Calculated properties

AlB2-type scandium diboride, monocrystalline with (101̄0) top facet, current flow in the plane of that facet and normal to [1̄21̄0], zero surface specularity by r2SCAN + a Boltzmann size-effect model (remark: not checked against measurements; its bulk resistivity comes from a calculation that missed its lab check) -> 295 K resistivity of a square nanowire, 5 nm × 5 nm cross-section 29.1 micro-ohm cm, 295 K resistivity of a square nanowire, 10 nm × 10 nm cross-section 19.2 micro-ohm cm, 295 K resistivity of a square nanowire, 20 nm × 20 nm cross-section 14.0 micro-ohm cm
clean (0001) surface of ruthenium, reaction [C2H3O2]* + AlMe3 → Me* + [C2H3O2]AlMe2* (AlMe3 = trimethylaluminium) at a full inhibitor layer of acetic acid (bound by AcOH → C2H3O2* + ½ H2; 7.6 per nm²), less one molecule per cell,, 1.57 nm² periodic slab, gas held at 10 Pa by transition-state theory on r2SCAN+rVV10 (remark: not checked against measurements; a higher saddle may lie on the way; an unconfirmed saddle; with estimated vibrations) -> log10 of the prefactor of the reaction from the adsorbed state in s⁻¹ at 250 °C 13.1, log10[k(250 °C)/s⁻¹] for the adsorbed precursor state reacting 6.7
reaction COH* → OH* + C* on Sc/Si-terminated ScSi(010) (axes c < a < b) by r2SCAN+rVV10//rev-vdW-DF2 (remark: the same calculation in rev-vdW-DF2 missed its lab check; the program warned about an electronic state; no saddle, as the path falls straight to the products) -> ΔE_max of the proposed path vs. adsorbed reactant 0.00 eV
BBB adsorbed on the Rh (211) facet by r2SCAN+rVV10//rev-vdW-DF2 (remark: the same calculation in rev-vdW-DF2 missed its lab check; the surface itself rearranges; some starts fell apart, so it may be short-lived; the slab's lower magnetic state isn't used) -> E_f (vs. BH₃(g), H₂(g)) -5.25 eV
a-Al₂O₃/a-InGa₃Zn₂O₈ interface with a nearby oxygen vacancy, a-InGa₃Zn₂O₈ side, 6.3 Å from interface 1, local coordination 1 Ga + 2 In + 1 Zn by HSE06 (remark: one site in one model) -> total spin magnetization in charge state 0 0.00 μB, minimum Ga-Zn distance across the vacancy (q = 0) 2.56 Å
single N-for-O substitution in a low-density model of amorphous InGaZnO₄ at 4.75 g/cm³, oxygen position formerly bound to gallium (1.83 Å) and indium (2.10, 2.21 Å), electron chemical potential at the CBM, atomic references ½N₂ and ½O₂ by HISS (remark: a learned potential made the glass; not checked against measurements, and a related check on crystals missed; a single hole may be bound too weakly; one site in one model) -> formation energy of the defect in the 0 charge state 4.68 eV
gas-phase dissociative electron attachment e⁻ + TeMe(CF3) → Te(CF3)⁻ + CH3 by B2GP-PLYP-D3(BJ)//ωB97X-D3(BJ) (remark: not checked against measurements) -> thermochemical threshold at 0 K -0.29 eV
gaseous LaCl3(C2H4), name: trichloro(ethylene)lanthanum by ωB97X-D3(BJ) -> distance from the lanthanum centre to a ligand chlorine atom 2.610 Å, distance from the lanthanum centre to a ligand carbon atom 3.000 Å, smallest C2H4-La-Cl angle 90 degrees, largest C2H4-La-Cl angle 95 degrees, smallest angle between two La–Cl bonds at the same La atom 119 deg, maximum bond angle θ(Cl-La-Cl) 120 deg
an isolated pair of neutral Ge and Pd atoms, lowest electronic state found, spin-unrestricted by scalar-relativistic r2SCAN -> net number of unpaired electrons at 0.7 Å 2, net number of unpaired electrons at 0.8 Å 2, net number of unpaired electrons at 0.9 Å 2, net number of unpaired electrons at 1 Å 2, net number of unpaired electrons at 1.1 Å 2, net number of unpaired electrons at 1.2 Å 2
Hf₀.₅Zr₀.₅O₂ in the orthorhombic Pbcn structure with 3.12% Pb on the cation sublattice and 1.56% charge-compensating vacancies on the O sublattice, stress-free, Zr₁₆Hf₁₅PbO₆₃ SQS supercell, one configuration by HSE06 on r2SCAN+rVV10 geometries (remark: not checked against measurements) -> energy difference from the polar Pca2_1 phase, E − E(Pca2_1) 31.0 meV per formula unit
clean (110) surface of InP, reaction AsH2C(CH3)3(g) → AsHC(CH3)3* + H* (dissociative adsorption; AsHC(CH3)3 goes to the In atom and H to the P atom) at two top atoms that surface each other across a trough (bare In and bare P), in-plane supercell area of 1.47 nm² by r2SCAN+rVV10 (remark: its k-points omit Γ, so the gap may be too wide) -> highest occupied level of the slab relative to the vacuum level before the reaction -5.61 eV, lowest unoccupied energy level of the starting slab with respect to vacuum -3.66 eV
the reaction Ti(CH3CH(CH3)O)(NH3)* → Ti(NH3)* + CH3CH(CH3)O* on N/Ti-terminated TiN(100) by RPBE//rev-vdW-DF2 (remark: this method puts whole depositions too far uphill) -> reaction energy E_rxn, non-interacting separate adsorbates 1.10 eV
SiCl₃CH₃ on the Si-terminated (110) surface of Mo₅Si₃ by rev-vdW-DF2 (remark: this method missed its lab check) -> adsorption energy ΔE_ads (exothermic negative) -0.42 eV, reaction energy of formation from gaseous CH₄, SiH₄, HCl and H₂ -2.80 eV
Ru(HPO₄)(H₂O)₅⁺ (aq), octahedral, doublet, ligand bound by 1 phosphoryl O, protonated at phosphoryl O; ligand, in any protonation state: phosphate by B3LYP-D4/C-PCM with 12 explicit outer waters -> average bond distance between Ru and the phosphoryl O of the ligand 2.033 Å, average Ru–OH₂ bond length 2.065 Å, H-bond count with outer waters (solute as donor) 9, total number of HBs accepted from the outer solvating waters 5
gas-phase dissociation InMeF(dmp) → InMeF + dmp, dmp: 3-dimethylaminopropyl by r2SCAN-D4//ωB97X-D3(BJ) (remark: not checked against measurements) -> dissociation energy at 0 K 3.03 eV
amorphous SiO2 with 4.1 OH per nm², reaction O-H* + O-ZnMe* → (O)2Zn* + CH4 (later ligand exchange; following O-H* + ZnMe2 → O-ZnMe* + CH4; the grafted Zn is bonded to one O of the surface), 1.45 nm² cell by r2SCAN+rVV10 (remark: one patch of a glass that a learned potential made) -> Bader charge on the reacting O atom in the transition state -1.48 e, Bader charge on the reacting H atom in the transition state 0.44 e, Bader charge on the reacting Zn atom in the transition state 1.27 e, Bader charge on the reacting C atom in the transition state -0.48 e